Simulation summary

- O vacancy with added H near the interface of Al-doped HfO<sub>2</sub>/SiO<sub>2</sub> on Si(001), 0.5 Å into the amorphous SiO2 from interface 2, the first interface of SiO2 with HfO2: r2SCAN (remark: one site in one model; includes a wider rearrangement of the stack; not checked against measurements) binding energy (positive if bound) relative to a free H atom (charge +1 before and after) 4.94 eV, binding energy (positive if bound) relative to a free H atom (Fermi level at the VBM of Si) 2.74 eV, binding energy (positive if bound) relative to a free H atom (Fermi level at mid-gap of Si) 2.36 eV
- stibnite (Sb<sub>2</sub>S<sub>3</sub>), ruthenium interstitial: DD-RSH-CAM (remark: a lower state may be missing; less sure for a partly filled d or f shell; this method missed its lab check) transition level above valence band (+3/+2) 0.47 eV, transition level below conduction band (+3/+2) 1.34 eV, transition level above valence band (+2/-2) 1.26 eV, transition level below conduction band (+2/-2) 0.55 eV, transition level above valence band (-2/-4) 1.43 eV, transition level below conduction band (-2/-4) 0.38 eV
- bare rutile TiO<sub>2</sub>(110), ordered monolayer of the sulfonic acid C6H6O3S (R-SO3H → RSO3* + H*, R = phenyl, H* on a surface anion), molecules packed at 3.49 per nm², 2 to a cell: rev-vdW-DF2 (remark: this kind of calculation missed its lab check; sensitive to the slab's thickness; such changes were mostly too negative) change in work function on coating (the step in the vacuum level, with no band bending) -1.33 eV
- ordered Hf<sub>0.5</sub>Zr<sub>0.5</sub>O<sub>2</sub> (#7), nitrogen-on-oxygen substitution adjacent to an yttrium-on-zirconium substitution, polar orthorhombic phase, Hf and Zr in alternate (001) planes, charge +3, spin 1/2, on the O site with 1 Hf and 2 Zr at a mean 2.11 Å, about C1 symmetry, nucleus: O with 2 Hf at 2.06 to 2.36 Å and 2 Zr at 2.16 to 2.22 Å, 3.5 Å from the atom with the most spin: r²SCAN on HSE06 geometries (remark: the sign means little, as η is near 1) quadrupole coupling eQVzz/h of ¹⁷O 1.01 MHz
- ZB AlN containing 4.17% lithium and 8.33% hafnium (cation basis), fully relaxed, single Al<sub>42</sub>Hf<sub>4</sub>Li<sub>2</sub>N<sub>48</sub> SQS: r2SCAN (remark: not checked against measurements) lattice constant a 4.428 Å
- Al_Hf near the a-HfO<sub>2</sub>/a-Al<sub>2</sub>O<sub>3</sub> interface, distance to interface 2 = 5.5 Å, in a-HfO<sub>2</sub>, O coordination number 6: HSE06 (remark: one site in one model) net spin moment (charge state 0) 1 μB, length of the Al atom's shortest bond, to O (charge state 0) 1.823 Å, intrinsic atomic orbital (IAO) charge of the Al atom (charge state 0) 1.18 e, largest Hirshfeld spin of one atom, on O (charge state 0) 0.55 μB
- solution-phase reaction NH<sub>2</sub>OH + SiH<sub>2</sub>(OH)(AsH<sub>2</sub>) → SiH<sub>2</sub>(OH)(ONH<sub>2</sub>) + AsH<sub>3</sub> (solvent: water), 1 M undissociated species in pure water, implicit solvent only: ωB97M-V/SMD//B3LYP-D4 (remark: checked against only a few measurements) Gibbs energy of reaction at 25 °C -71.4 kJ/mol, electronic energy of reaction -67.0 kJ/mol
- product adduct in the gas-phase ligand-exchange reaction of IrF<sub>6</sub> with In(CH<sub>3</sub>)<sub>3</sub> to give Ir(CH<sub>3</sub>)F<sub>5</sub> and In(CH<sub>3</sub>)<sub>2</sub>F, quartet state: ωB97X-D3(BJ) In-F distance (bond that the reaction forms) 1.94 Å, In-F Mayer bond order (bond that the reaction forms) 0.85
- CdF<sub>2</sub> (111) surface, reaction CdCl* + F* + SiCl4(g) → CdCl2* + SiFCl3(g) at a top Cd atom (originally bonded to 7 F), 1.50 nm^2 surface supercell: rev-vdW-DF2//r²SCAN+rVV10 (remark: not checked against measurements) reaction energy of the ligand's uptake -1.17 eV
- β-Si<sub>3</sub>N<sub>4</sub>(0001) (6.0 OH/nm², 6.0 NH/nm²), Cl atom (bonded to B; accepting 2 H bonds from O) of intact adsorbed BCl3, coverage 0.67 × 10¹⁴ cm⁻²: r²SCAN ΔSCF on r²SCAN+rVV10 geometries (remark: its lab check passed, but had no case like this; the surface is metastable, as it has a lower form; a bond of the surface opens) core-level Cl 2p3/2 binding energy (from the vacuum level of the adsorbate-free surface, calibrated to one measured line) 204.28 eV
- gaseous RuCpCl(CO)2, name: dicarbonylchloro(cyclopentadienyl)ruthenium: G0W0@ωB97X-D3(BJ)//ωB97X-D3(BJ) (remark: not checked against measurements) binding energy of occupied level 19 (counted from the highest, with levels of like energy grouped) 28.0 eV, binding energy of occupied level 20 (counted from the highest, with levels of like energy grouped) 34.9 eV
- clean MgO(100) surface, ligand transfer O* + POCl3 → O-POCl2* + Cl*, which hands Cl to a top Mg atom (originally bonded to 5 O), 1.41 nm^2 surface supercell: RPBE//r²SCAN+rVV10 (remark: not checked against measurements) reaction energy (from the separated reactants to the product) -0.52 eV
- amorphous InZnO_x (In/Zn = 1/1), O atom (bonded to 2 In and 2 Zn; 3.79 Å from the defect) at an O vacancy holding one H (charge -1; as H on metal; the missing O was bonded to 3 In; nearest metals In at 2.1 Å, In at 2.2 Å, In at 2.3 Å, Zn at 3.1 Å and Zn at 3.2 Å): r2SCAN (remark: not checked against measurements; a learned potential made the glass; it may ionize in a larger cell; metals trap two of the electrons, and in HSE06 such forms are almost never as stable as charge +1; without the cell's charged background, about 0.2 eV higher per unit of positive charge; with the core hole its sign may differ) initial-state O 1s binding-energy shift (relative to its element's mean in the defect-free film) 0.18 eV, initial-state O 1s binding-energy shift (relative to the same atom without the defect) -0.01 eV
- amorphous In-Ga-Zn oxide (In:Ga:Zn = 1:3:6), Zn atom (bonded to 4 O; 3.85 Å from the defect) at interstitial H (charge +1; as a hydroxyl; nearest metals Zn at 2.5 Å, Zn at 2.5 Å, Zn at 2.6 Å, Ga at 3.1 Å and In at 3.6 Å): r2SCAN (remark: such values missed their lab check; a learned potential made the glass; includes a lasting rearrangement of the glass) quadrupole coupling C_Q of ⁶⁷Zn 21.6 MHz, field-gradient asymmetry η 0.05
- wurtzite ZnO (P63mc), Cu on Zn's site next to interstitial Li, charge +1, spin 1/2, about C1 symmetry, nucleus: Cu with 4 O at 1.87 to 2.29 Å and 1 Li at 2.41 Å, part of the defect and with the most spin: PBEsol on HSE06 geometries (remark: not checked against measurements) quadrupole coupling eQVzz/h of ⁶³Cu 56.5 MHz
- cubic Y<sub>2</sub>O<sub>3</sub> (#206), aluminum-on-yttrium substitution adjacent to the hydrogen interstitial, charge +2, spin 1/2, on the Y site with 6 O at a mean 2.28 Å, about C1 symmetry, nucleus: Y with 6 O at 2.23 to 2.37 Å, 2.25 Å from the atom with the most spin: HSE06 net spin on the atom (in its Voronoi cell) -0.013 electrons, net s spin on the atom (in its PAW sphere) -0.002 electrons, net p spin on the atom (in its PAW sphere) -0.007 electrons, net d spin on the atom (in its PAW sphere) -0.015 electrons
- alpha-GaN, fluorine-on-nitrogen substitution adjacent to a phosphorus-on-nitrogen substitution, charge +1, spin 1/2, about C1 symmetry, nucleus: P with 4 Ga at 2.22 to 2.25 Å, part of the defect, 2.23 Å from the atom with the most spin: DD-PBE0 on HSE06 geometries (remark: this charge is never the stable one) net spin on the atom (in its Voronoi cell) 0.026 electrons
- Si<sub>2</sub>H<sub>6</sub>* → 2 SiH<sub>3</sub>* on Si-terminated tetragonal MoSi<sub>2</sub>(112) with 16.9 F/nm² preadsorbed, cell cross-section 1.24 nm^2: harmonic transition-state theory on RPBE//rev-vdW-DF2 (remark: the surface itself rearranges; the layer has a lower arrangement that the search missed; the layer rearranges into a higher form than its reference, and a lower one may exist; may include a further rebuilding of the surface; only an estimate, as no saddle converged; the reactant is unbound in this method, so this means little) log10 of the forward rate constant in s⁻¹ (200 °C) -30.7, log10 of the forward rate constant in s⁻¹ (300 °C) -23.2, log10 of the forward rate constant in s⁻¹ (400 °C) -17.8
- a shorted capacitor of polar (Pca21) Hf0.5Zr0.5O2 (001) between RuAl(110) electrodes, 8 cation planes thick, ordered alloy, CsCl-type RuAl strained to fit the film, abrupt single-domain model, polarization counted from cubic fluorite, with 1 O removed for each outermost cation at its top interface, at the bottom electrode: PBEsol on r²SCAN+rVV10 geometries (remark: the same calculation in r2SCAN+rVV10 missed its lab check; a band edge may be pinned at the Fermi level; includes any change in the interface's bonding) change in the electron barrier on polarization switching (pointing away from the electrode minus toward it) -0.33 eV
- monoclinic HfO<sub>2</sub> (#14), sulfur-on-oxygen substitution adjacent to a strontium-on-hafnium substitution, charge +2, on the O site with 3 Hf at 2.04 to 2.14 Å, atom: O with 1 S at 1.65 Å, 2 Hf at 2.10 to 2.39 Å and 1 Sr at 2.44 Å, 1.6 Å from the defect: r2SCAN Bader charge of O (ground state) -1.28 e, change in the Bader charge of O (from the perfect crystal) 0.01 e
- polar orthorhombic (Pca21) HfO<sub>2</sub> with Al on 6.25% of the cation sites and W on 3.12% of the cation sites, stress-free cell, one SQS of composition Hf<sub>29</sub>Al<sub>2</sub>WO<sub>64</sub>, uniform +P to -P reversal, polar ↔ spacer layers: PBEsol (remark: not checked against measurements) switching barrier 49.2 meV per formula unit, energy of the reversed state relative to the start, with the dopants left in place 10.1 meV per formula unit, spontaneous polarization (half the charge switched along c) 48.7 μC/cm²
- bare bixbyite In2O3(111), B atom (in BCl2; bonded to 2 Cl, and to O of the surface) of reacted BCl3 (split into BCl2 (on O) and Cl (on In)), coverage 0.56 per nm²: HSE06 ΔSCF on r²SCAN+rVV10 geometries (remark: not checked against measurements; other products may be lower) core-level B 1s binding-energy shift (relative to B bonded to 3 Cl in gaseous BCl3) -2.13 eV
- m-ZrO<sub>2</sub>, yttrium-on-zirconium substitution adjacent to the hydrogen interstitial, charge 0, atom: Zr with 7 O at 2.09 to 2.20 Å and 1 H at 2.36 Å, 2.4 Å from the defect: r²SCAN ΔSCF (remark: such values missed their lab check, which had only other elements) core-level Zr 3d binding-energy shift (relative to the perfect crystal) 0.16 eV, initial-state part of the Zr 3d shift (relative to the perfect crystal) 0.15 eV, final-state (screening) part of the Zr 3d shift (relative to the perfect crystal) 0.01 eV
- SnSSe (Se-Sn-S from the bottom) on ZrS<sub>2</sub> bilayer in AbC BcA stacking, stacking listed bottom to top, anions in uppercase, layers strained to a common in-plane lattice constant: r²SCAN+rVV10 (remark: not checked against measurements) valence band maximum relative to the vacuum above (at Γ) -6.582 eV, share of the valence band maximum on layer 1 from the bottom 0.00 %, share of the valence band maximum on layer 2 from the bottom 100 %, conduction band minimum relative to the vacuum above (at M) -5.629 eV, share of the conduction band minimum on layer 1 from the bottom 84 %, share of the conduction band minimum on layer 2 from the bottom 16 %
- gas-phase ligand exchange W((CH3)3CN)2(N(CH3)2)2 + Si2H6 → WH((CH3)3CN)2(N(CH3)2) + CH3N(CH3)SiH2SiH3: r²SCAN-D4//ωB97X-D3(BJ) (remark: not checked against measurements) reaction enthalpy at 298 K 30.1 kJ/mol
- the aqueous cleavage of the Si-H bond of SiH3-H by F⁻ with NH4⁺, 3 further explicit waters, etchant at 1 mol/L, its parts already together, associative path: PBE0-D3(BJ)/SMD//B3LYP-D4 (remark: this method missed its lab check) Gibbs energy of the reactant complex relative to the separated reactants (25 °C) 24.2 kJ/mol, Gibbs energy of the first transition state relative to the separated reactants (Si-F forms, 25 °C) 61.9 kJ/mol, Gibbs energy of the intermediate relative to the separated reactants (adduct, 25 °C) 50.8 kJ/mol, Gibbs energy of the second transition state relative to the separated reactants (Si-H breaks and H transfer, 25 °C) 80.8 kJ/mol, Gibbs energy of the product complex relative to the separated reactants (25 °C) -17.8 kJ/mol
- amorphous In-Ga-Zn-O (In:Ga:Zn = 1:1:2), O atom (neighbours Ga at 1.88 Å (which has 4 O), Zn at 2.06 Å (4 O), In at 2.15 Å (6 O), In at 2.44 Å (6 O)), defect-free quenched configuration #5, spectral broadening 1 eV, measured ZnO peak used as the energy calibration standard: r²SCAN with a full core hole (remark: such values missed their lab check; a learned potential made the glass) onset of the O K-edge absorption (where the cross-section reaches 0.25 Mb) 532.22 eV, centroid of the O K-edge absorption (over 528 to 548 eV) 538.18 eV, peak energy of the O K-edge absorption (1st of 2 peaks) 534.1 eV, peak energy of the O K-edge absorption (2nd of 2 peaks) 537.1 eV
- gas-phase abstraction pathway from Hf(CH<sub>3</sub>O)<sub>4</sub> + CH<sub>3</sub> to Hf(CH<sub>3</sub>O)<sub>3</sub>(HCHO) + CH<sub>4</sub>: ωB97X-D3(BJ) reaction entropy at 298 K and 1 bar 28.3 J/(mol K), zero-point contribution to the reaction enthalpy 1.2 kJ/mol
- the gas-phase ligand exchange HfH3I + BH3 → HfH4 + BH2I: PW6B95-D3(BJ)//ωB97X-D3(BJ) (remark: not checked against measurements) reaction enthalpy at 298 K 129.4 kJ/mol
- amorphous GaZnO_x (Ga/Zn = 5/1), Zn atom (with a share of the trapped electrons; neighbours O at 1.93, 2.03 and 2.07 Å; nearest metal Ga at 2.48 Å; 1.55 Å from the defect) at an O vacancy holding one H (charge -1; as H on metal; the missing O was bonded to 2 Ga and 2 Zn; nearest metals Zn at 1.6 Å, Ga at 1.8 Å, Ga at 2.1 Å, Zn at 2.2 Å and Ga at 3.2 Å): HSE06 on r²SCAN geometries (remark: such values missed their lab check; a learned potential made the glass; metals trap two of the electrons) quadrupole coupling C_Q of ⁶⁷Zn -22.0 MHz, field-gradient asymmetry η 0.79
- amorphous InZnO_x (In/Zn = 5/1), O atom (of a hydroxyl; neighbours In at 2.18 Å (which has 4 O), In at 2.32 Å (6 O), In at 2.32 Å (6 O); H at 0.979 Å; 0.98 Å from the defect) at interstitial H (charge -1; as a hydroxyl; nearest metals In at 2.4 Å, In at 2.7 Å, In at 2.8 Å, In at 2.8 Å and Zn at 3.2 Å): r2SCAN (remark: not checked against measurements; a learned potential made the glass; it may ionize in a larger cell; metals trap two of the electrons, and in HSE06 such forms are almost never as stable as charge +1; includes a lasting rearrangement of the glass; without the cell's charged background, about 0.2 eV higher per unit of positive charge; with the core hole its sign may differ) initial-state O 1s binding-energy shift (relative to its element's mean in the defect-free film) 1.59 eV, initial-state O 1s binding-energy shift (relative to the same atom without the defect) 1.07 eV
- the aqueous equilibrium [CrO2(OH)2] + C2H5NO2 ⇌ [CrO3(C2H5NO2)] + H2O, ligand, in any protonation state: glycinate: PBE0-D3(BJ)/SMD//B3LYP-D4 with no outer waters (remark: not checked against measurements, and ωB97M-V/SMD's mean absolute error on binding constants is 9.3 log units) log10 of the equilibrium constant at 25 °C 3.3